We ran transition-state theory on r2SCAN+rVV10 on the reaction [C2H5S]* + Ru(tmm)(CO)3 → [C2H5S]Ru(tmm)(CO)2* + CO (Ru(tmm)(CO)3 = tricarbonyl(trimethylenemethane)ruthenium) at a full inhibitor layer of diethyl disulfide (bound by Et2S2 → 2 C2H5S*; 2.8 per nm²), less one molecule per cell, on clean (100) surface of TiN (1.78 nm² cell, gas at 10 Pa) (remark: not checked against measurements; a higher saddle may lie on the way; from a constrained structure, not a true saddle; other bonds change too; with estimated vibrations) and found that its log10 of the reverse rate constant in s⁻¹ at 250 °C is -3.4.

We ran transition-state theory on rev-vdW-DF2//r2SCAN+rVV10 on the reaction Hf(OtBu)4 → C16H35HfO4* + H* (by C-H scission, on the surface's metal atoms; Hf(OtBu)4 = tetrakis(tert-butoxo)hafnium) on (0001)-oriented Ru with a (2×2) superstructure of hcp-bound O (one O per four surface Ru atoms) (1.76 nm² cell, gas at 10 Pa) (remark: this method missed its lab check on sticking probabilities; other bonds change too; with estimated vibrations) and found that its log10 of the reverse rate constant in s⁻¹ at 250 °C is 6.8.

We ran transition-state theory on optB88-vdW//r2SCAN+rVV10 on the reaction C8H17S* → C8H17* + S* at a full inhibitor layer of 1-octanethiol (bound by OctSH → C8H17S* + ½ H2; 6.1 per nm²) on clean W(110) (1.48 nm² cell) (remark: r2SCAN+rVV10 missed its lab check on layers' densities and losses; the products may lie far above their lowest places; with estimated vibrations) and found that its log10 of the reverse rate constant in s⁻¹ at 250 °C is 9.4.

When the reaction O-H* + GaCl3 → O-GaCl2* + HCl at a full inhibitor layer of (dimethylamino)trimethylsilane (bound by SiMe3(NMe2) + H* → SiC3H9* + C2H7N; 2.7 per nm²) on amorphous Al2O3 with 7.2 OH per nm² (1.11 nm² cell, gas at 10 Pa) is calculated with transition-state theory on ωB97M-V//r2SCAN+rVV10 (remark: not checked against measurements; one patch of a glass that a learned potential made; the slab has a lower form; with estimated vibrations), the log10 of the reverse rate constant in s⁻¹ at 250 °C is 8.4, the Arrhenius desorption energy E_des of the gaseous product, T = 250 °C is 0.24 eV and the log10[k_des(product) (s⁻¹)] at 250 °C is 12.6.

When the reaction O-H* + HfCl4 → O-HfCl3* + HCl at a full inhibitor layer of pyridine (bound by pyridine → C5H4N* + H*; 2.0 per nm²) on a-MoO₃ surface (4.1 OH nm⁻²) representing the native oxide of molybdenum (1.46 nm² cell, gas at 10 Pa) is calculated with transition-state theory on r2SCAN+rVV10 (remark: not checked against measurements; a structure isn't fully relaxed; from a constrained structure, not a true saddle; its electronic state is in doubt; one patch of a glass that a learned potential made; with estimated vibrations), the log10 of the reverse rate constant in s⁻¹ at 250 °C is 10.7.

When the reaction Hf(NMe2)4 → C8H23HfN4* + H* (by C-H scission, on the surface's metal atoms; Hf(NMe2)4 = tetrakis(dimethylamido)hafnium) at a full inhibitor layer of butanethiol (bound by BuSH → C4H9S* + ½ H2; 5.0 per nm²), less one molecule per cell, on Mo(110), with half a layer of O in threefold hollows (2×1) (1.82 nm² cell, gas at 10 Pa) is calculated with transition-state theory on optB88-vdW//r2SCAN+rVV10 (remark: not checked against measurements; a product has no bond to the surface, and might desorb; an unconfirmed saddle; the inhibitors move aside, over an unknown barrier; the reference layer relaxed to a lower form; with estimated vibrations), the log10 of the reverse rate constant in s⁻¹ at 250 °C is 9.0.

When the reaction O-H* + Mo(MeCp)(CO)2(NO) → O-Mo(CO)2(NO)* + MeCpH (Mo(MeCp)(CO)2(NO) = dicarbonyl(methylcyclopentadienyl)(nitrosyl)molybdenum) at a full inhibitor layer of (dimethylamino)trimethylsilane (bound by SiMe3(NMe2) + H* → SiC3H9* + C2H7N; 2.8 per nm²), less one molecule per cell, on a-SiO₂ with an OH site density of 4.1 sites/nm² (1.45 nm² cell, gas at 10 Pa) is calculated with transition-state theory on HSE06-D3(BJ)//r2SCAN+rVV10 (remark: not checked against measurements; from a constrained structure, not a true saddle; includes a rearrangement of the surface; one patch of a glass that a learned potential made; the slab has a lower form; with estimated vibrations), the log10 of the reverse rate constant in s⁻¹ at 250 °C is 8.9.

When the reaction F* + HfCl4 → Cl* + HfFCl3 on amorphous HfO₂ with a surface F density of 6.7 nm⁻² (1.19 nm² cell, gas at 10 Pa) is calculated with transition-state theory on r2SCAN+rVV10 (remark: this method missed its lab check on sticking probabilities; one patch of a glass that a learned potential made; the saddle may be that of another motion; the slab has a lower form), the log10 of the reverse rate constant in s⁻¹ at 250 °C is 6.4.

We ran transition-state theory on rev-vdW-DF2//r2SCAN+rVV10 on the reaction Ru(tmm)(CO)3 → Ru(tmm)(CO)2* + CO* (Ru(tmm)(CO)3 = tricarbonyl(trimethylenemethane)ruthenium) on bare Cu(100) (1.01 nm² cell, gas at 10 Pa) (remark: this method missed its lab check on sticking probabilities; a higher saddle may lie on the way) and found that its log10 of the reverse rate constant in s⁻¹ at 250 °C is 3.0.

When the reaction [C2H5O]* + MoCl5 → Cl* + [C2H5O]MoCl4 at a full inhibitor layer of ethanol (bound by EtOH → C2H5O* + H*; 5.1 per nm²) on bare C54-TiSi2(001) (1.57 nm² cell, gas at 10 Pa) is calculated with transition-state theory on optB88-vdW//r2SCAN+rVV10 (remark: not checked against measurements; an unconfirmed saddle; the slab has a lower form; with estimated vibrations), the log10 of the reverse rate constant in s⁻¹ at 400 °C is 5.7 and the log10 of the reactive uptake coefficient at 400 °C is -2.6.

We ran transition-state theory on ωB97M-V//r2SCAN+rVV10 on the reaction O-[C3H9Si]* + HfCl4 → O-HfCl3* + [C3H9Si]Cl at a full inhibitor layer of (dimethylamino)trimethylsilane (bound by SiMe3(NMe2) + H* → SiC3H9* + C2H7N; 3.4 per nm²) on amorphous TiO2 with 4.1 OH per nm² (1.46 nm² cell, gas at 10 Pa) (remark: not checked against measurements; from a constrained structure, not a true saddle; includes a rearrangement of the surface; one patch of a glass that a learned potential made; the top may be a constrained point on the way into the layer; with estimated vibrations) and found that its log10 of the reverse rate constant in s⁻¹ at 250 °C is 0.8.

When the reaction Ru(EtCp)* + H2 → RuH(EtCp)* + H* (with that H on an atom that held the fragment) on hydroxylated monoclinic ZrO2(-111), with 4.5 bridging OH per nm², carrying the product of O-H* + Ru(EtCp)(dmpd) → O-Ru(EtCp)* + Hdmpd (1.33 nm² cell, gas at 10 Pa) is calculated with transition-state theory on r2SCAN+rVV10 (remark: not checked against measurements; a barrierless path may exist; the reference surface relaxed to a lower form; the surface rearranged as it relaxed; with estimated vibrations), the log10 of the reverse rate constant in s⁻¹ at 250 °C is 3.9.